Computed values

bismuth germanate (Bi₄Ge₃O₁₂) in I-43d, Mg_Ge, 1 in 6; HSE06 hybrid DFT (remark: doubtful: it includes the strain energy of another functional's geometry); substitution energy E_sub: 3.19 eV
HfTi2In in P4/mmm, Pb substituting for In, 1 in 8; DFT (PBEsol); substitution energy E_sub: 0.37 eV
orthorhombic AgCNS in Pnnm, Se_Ag, 1 in 8; AM05 (remark: doubtful: it includes the strain energy of another functional's geometry); substitution energy E_sub: 1.76 eV
magnesium acetylide (MgC₂) in P4₂/mnm, Ru_Mg, 1 in 16; r2SCAN+SOC; substitution energy E_sub: 2.30 eV
Ru₃Ir in P6₃/mmc, Fe_Ru, 1 in 18; PET-OMat-S (machine-learned potential); substitution energy E_sub: 0.13 eV
Mo₃SnS₆Se₂ in P3m1, N_S (site 2 of 6), 1 in 18; rVV10; substitution energy E_sub: 2.05 eV
Ti₅Co₄Pd in P4/mmm, Ru_Co (13-fold site), 1 in 16; r2SCAN meta-GGA (remark: doubtful); substitution energy E_sub: -0.74 eV
Ta₆Mo in I4/mmm, Nb_Ta (site 2 of 3), 1 in 30; HSE06 hybrid DFT; substitution energy E_sub: -0.05 eV
3C-aluminum nitride, Cr_Al, 1 in 27; r2SCAN meta-GGA; substitution energy E_sub: 3.50 eV
GeAsSe, P_As in a sheet, 1 in 12; HSE06 hybrid DFT (remark: doubtful: it includes the strain energy of another functional's geometry); substitution energy E_sub: 0.15 eV
Sr3SiO5 in P4/ncc, Ir substituting for Sr (6-fold site), 1 in 12; HSE06 hybrid DFT; substitution energy E_sub: 7.27 eV
W2MoS4Se2 in P-6m2, Bi substituting for Mo, 1 in 4; BEEF-vdW (remark: doubtful: it includes the strain energy of another functional's geometry); substitution energy E_sub: 5.93 eV
Y₄C₂Te in P2₁/m, Se_Te, 1 in 4; DFT-LDA (remark: doubtful: it includes the strain energy of another functional's geometry); substitution energy E_sub: -0.79 eV
Zn3N2 in Ia-3, Cd substituting for Zn, 1 in 24; MACE-MPA-0 (machine-learned potential); substitution energy E_sub: 0.98 eV
In₂BiSbTe₄ in P2/m, P_Te (next to 2 Bi, 3 In and 1 Sb), 1 in 16; DFT (PBEsol) (remark: doubtful); substitution energy E_sub: 0.57 eV
barium disilicide (BaSi₂) in P4₃32, Cs_Ba, 1 in 16; r2SCAN meta-GGA (remark: doubtful); substitution energy E_sub: 2.22 eV